We ran ωB97M-V/SMD//B3LYP-D4 on the aqueous oxidation of the In-As bond of In(OH)2(H2O)-AsH2 (a cluster model of InAs) by H2O2 with H3O⁺ (3 further explicit waters, etchant at 1 mol/L, its parts already together, multistep oxidation) (remark: this method missed its lab check; includes the metal's uptake of water; the metal may hold too few waters) and found that its ΔG of the product complex vs. separated reactants (25 °C) is -345.1 kJ mol⁻¹.
When aqueous Si-O scission with the HF/H<sub>3</sub>O⁺ pair as the etchant (Si(OSiH<sub>3</sub>)(OH)F-OSiH<sub>3</sub> cluster for SiO<sub>2</sub>) (3 extra explicit H2O, [preassociated etchant] = 1 M, associative mechanism) is calculated with PBE0-D3(BJ)/SMD//B3LYP-D4 (remark: this method missed its lab check), the ΔG of the product complex vs. separated reactants (25 °C) is 24.6 kJ mol⁻¹.
We ran PBE0-D3(BJ)/SMD//B3LYP-D4 on the cleavage of the Si–Si bond in the Si cluster model SiH(OH)<sub>2</sub>-SiH<sub>3</sub> by aqueous HF<sub>2</sub>⁻ (3 additional explicit water molecules, 1 M etchant, associative mechanism) (remark: this method missed its lab check) and found that its ΔG of the product complex vs. separated reactants (25 °C) is -93.7 kJ mol⁻¹.
We ran ωB97M-V/C-PCM//B3LYP-D4 on the aqueous cleavage of the Ge-Ge bond of GeH(OH)2-GeH3 (a cluster model of germanium) by OH⁻ (3 further explicit waters, etchant at 1 mol/L, associative path) (remark: this method missed its lab check) and found that its ΔG of the product complex vs. separated reactants (25 °C) is 1.9 kJ mol⁻¹.
When Zr–O bond cleavage by F⁻ in the zirconium silicate cluster model Zr(OH)<sub>3</sub>-OSi(OH)<sub>3</sub> in aqueous solution (1 M etchant, 3 more waters treated explicitly, bond from the metal to the incoming group forms first) is calculated with r²SCAN-D4/SMD//B3LYP-D4 (remark: this method missed its lab check; includes the metal's uptake of water; the metal may hold too few waters; forms with a further bridge, which can be much lower, were left out), the ΔG of the product complex vs. separated reactants (25 °C) is -31.6 kJ mol⁻¹.
When the aqueous cleavage of the Si-Si bond of SiH2-SiH2 in the ring SiH2(SiH2)4 (a cluster model of amorphous silicon) by F⁻ (3 further explicit waters, etchant at 1 mol/L, associative path) is calculated with ωB97M-V/C-PCM//B3LYP-D4 (remark: this method missed its lab check), the ΔG of the product complex vs. separated reactants (25 °C) is -42.1 kJ mol⁻¹.
When aqueous-phase rupture of the Ge–N linkage in Ge(OH)<sub>3</sub>-NHGe(OH)<sub>3</sub>, a molecular model of surface-oxidised germanium nitride, by water alone (associative pathway in pure water, 3 extra explicit H2O) is calculated with LC-ωPBE-D3(BJ)/SMD//B3LYP-D4 (remark: this method missed its lab check), the ΔG of the product complex vs. separated reactants (25 °C) is -1.6 kJ mol⁻¹.
We ran ωB97M-V/C-PCM//B3LYP-D4 on the aqueous oxidation of the Ge-Si bond of Ge(SiH3)2(OH)-SiH3 (a cluster model of SiGe) by HO2⁻ (3 further explicit waters, etchant at 1 mol/L, multistep oxidation) (remark: this method missed its lab check) and found that its ΔG of the product complex vs. separated reactants (25 °C) is -449.1 kJ mol⁻¹.
We ran ωB97M-V/SMD//B3LYP-D4 on the aqueous cleavage of the Si-H bond of Si(SiH3)(PH2)(OH)-H (a cluster model of silicon with phosphorus) by OH⁻ (3 further explicit waters, etchant at 1 mol/L, associative path) (remark: this method missed its lab check) and found that its ΔG of the product complex vs. separated reactants (25 °C) is -89.4 kJ mol⁻¹.
We ran PBE0-D3(BJ)/SMD//B3LYP-D4 on the aqueous cleavage of the Hf-O bond of Hf(OH)3-OTi(OH)3 (a cluster model of doped or mixed HfO2) by F⁻ (1 M etchant, 3 more waters treated explicitly, bond from the metal to the incoming group forms first) (remark: this method missed its lab check; includes the metal's uptake of water; the metal may hold too few waters; forms with a further bridge, which can be much lower, were left out) and found that its ΔG of the product complex vs. separated reactants (25 °C) is -30.0 kJ mol⁻¹.
We ran r²SCAN-D4/SMD//B3LYP-D4 on the aqueous cleavage of the Si-O bond of SiF3-OSiH3 (a cluster model of SiO2) by HF2⁻ with NH4⁺ (3 further explicit waters, etchant at 1 mol/L, its parts already together, associative path) (remark: this method missed its lab check) and found that its ΔG of the product complex vs. separated reactants (25 °C) is -40.9 kJ mol⁻¹.
When H<sub>3</sub>PO<sub>4</sub>-induced splitting of InCl<sub>2</sub>(H<sub>2</sub>O)-PH<sub>2</sub> (InP model cluster) at its In–P bond under aqueous conditions (1 M etchant, 3 more waters treated explicitly, bond from the metal to the incoming group forms first) is calculated with ωB97M-V/SMD//B3LYP-D4 (remark: this method missed its lab check; includes the metal's uptake of water; the metal may hold too few waters), the ΔG of the product complex vs. separated reactants (25 °C) is -10.0 kJ mol⁻¹.